When NiCo3Fe4 (Pmmm, #47) is calculated with PBEsol, the lattice constant a is 2.864 Å, the b-axis lattice constant is 3.921 Å and the lattice parameter c is 7.835 Å.
We ran PBEsol on the (11-20) facet of LaCa4 (R-3m, #166) (film 7.6 angstroms in thickness) and found that its density of states within about 0.2 eV of the Fermi energy is 1.396 states/eV per atom.